Simulation summary

NbAgIn2 [P4/mmm, No. 123], Mg on the Ag site, 1 out of 8 by r²SCAN → substitution energy -0.02 eV
MoSi2-type Ti2Pd [I4/mmm, No. 139], Be on the Pd site, 1 out of 9 by GGA-PBEsol → substitution energy 1.58 eV
BaMgTe2O7 [Ama2, No. 40], As on the O site (site 1 of 5), 1 out of 28 by GGA-PBEsol → substitution energy 4.34 eV
Sr2RhGa [R3m], Li substituting for Ga, 1 in 7 by PET-OMat-S (machine-learned potential) → substitution energy 1.19 eV
HfSTe [P-3m1, No. 164], I on the Te site, 1 out of 8 by DFT-LDA (remark: doubtful: it includes the strain energy of another functional's geometry) → substitution energy -0.57 eV
MgLaZnIn [F-43m, No. 216], Hg on the Zn site, 1 out of 8 by r²SCAN+D3(BJ)+SOC → substitution energy -0.61 eV
NbCo4Ni [F-43m, No. 216], Ta on the Nb site, 1 out of 4 by r²SCAN → substitution energy -0.11 eV
AgHg2GaTe4 [I-42m], Tl substituting for Hg, 1 in 8 by r²SCAN+D4+SOC (remark: doubtful: it includes the strain energy of another functional's geometry) → substitution energy 0.60 eV